Computed values

Calculations on a Fe substitutional on Si (Fe_Si) in ilmenite-type magnesium metasilicate (1/14 substitution) with r2SCAN+rVV10 yield a ΔE_sub of 5.26 eV.

With r2SCAN+D3(BJ), we obtain for N substituting for O in La3AlO [Pm-3m] (1 in 8) a ΔE_sub of 2.75 eV.

With AM05, we obtain for a Sr substitutional on Ba (Sr_Ba) in BaYBSe₄ [P2₁/m] (1/8 substitution) (remark: doubtful: it includes the strain energy of another functional's geometry) a ΔE_sub of 0.42 eV.

With r2SCAN, we obtain for a Zn substitutional on In (Zn_In) in ScCd₃InO₆ [R3m] (1/4 substitution) a ΔE_sub of 3.06 eV.

With r2SCAN, we obtain for As substituting for Pd (site 2 of 2) in D024 TiPd3 [P63/mmc] (1 in 36) a ΔE_sub of 1.35 eV.

With SevenNet-0 (machine-learned potential), we obtain for a F substitutional on O (F_O) in Ba₂HfNbO₆ [I4/mmm] (1/18 substitution) a ΔE_sub of 0.72 eV.

Calculations on P substituting for Si in Na4MgSi2Se6 [C2] (1 in 4) with PBEsol yield a ΔE_sub of 1.77 eV.

With BLYP, we obtain for Ni substituting for Cu in Sr2Pt4CuAl3 [P-4m2] (1 in 4) (remark: doubtful: it includes the strain energy of another functional's geometry) a ΔE_sub of 0.29 eV.

With HSE06, we obtain for Tl substituting for Al in Sr2Pd4Zn3Al [P-4m2] (1 in 4) (remark: doubtful: it includes the strain energy of another functional's geometry) a ΔE_sub of 0.73 eV.

With PBEsol, we obtain for Sn substituting for Ga in 2H-CuGaO2 [P63/mmc] (1 in 8) a ΔE_sub of 2.42 eV.

Calculations on a P substitutional on S (P_S) in Co₂AgS₄ [I4₁/amd] (1/16 substitution) with PET-OMAD-S (machine-learned potential) yield a ΔE_sub of 0.69 eV.

With PBEsol, we obtain for an I substitutional on Te (I_Te) (site 1 of 2) in Cu₂CdGeSTe₃ [Cm] (1/12 substitution) a ΔE_sub of 0.21 eV.

Calculations on a Br substitutional on O (Br_O) (next to 2 Si) in Bi₂Si₃O₉ [P6₃/m] (1/18 substitution) with HSE06 yield a ΔE_sub of 6.86 eV.

With LDA, we obtain for a Nb substitutional on Se (Nb_Se) in 2H beta-gallium selenide (1/16 substitution) (remark: doubtful: it includes the strain energy of another functional's geometry) a ΔE_sub of 4.39 eV.

Calculations on Y substituting for Sc in Sc2TiNbGe2 [P-4m2] (1 in 8) with PET-MAD-S 1.6 (machine-learned potential) yield a ΔE_sub of 0.11 eV.

With PET-OMat-S (machine-learned potential), we obtain for Zn substituting for Cd in Ba2CdH6 [I4/mmm] (1 in 5) a ΔE_sub of -0.51 eV.

With PET-OMat-S (machine-learned potential), we obtain for a W substitutional on Si (W_Si) in hexagonal pentatitanium trisilicide (1/12 substitution) a ΔE_sub of 3.18 eV.

Calculations on Ra substituting for La in a sheet of LaTlI (1 in 8) with HSE06 (remark: doubtful: a reported test of magnetic order or of stability may not show what is said of it) yield a ΔE_sub of 0.40 eV.

With r2SCAN+D3(BJ), we obtain for substitutional K on the Rb site in Rb2LiInF6 [Fm-3m] (site fraction 1/8) a ΔE_sub of 0.01 eV.

With HSE06, we obtain for In substituting for Al (site 1 of 3) in Ca2MgAu3Al4 [C222] (1 in 12) a ΔE_sub of 0.45 eV.

Calculations on a N substitutional on O (N_O) (4-fold site) in güggenite (MgCu₂O₃) (1/24 substitution) with SevenNet-0 (machine-learned potential) yield a ΔE_sub of 3.43 eV.

Calculations on a Sc substitutional on Y (Sc_Y) in YPdZn [P31m] (1/9 substitution) with HSE06 yield a ΔE_sub of 0.27 eV.

With r2SCAN, we obtain for a Cd substitutional on Pd (Cd_Pd) in TiPdAu₆ [C2/m] (1/4 substitution) a ΔE_sub of -0.25 eV.

With PET-OMAD-S (machine-learned potential), we obtain for a Si substitutional on Al (Si_Al) (next to 8 Al, 2 Sc and 2 Ti) in ScTiAl₆ [P4/mmm] (1/24 substitution) a ΔE_sub of 0.06 eV.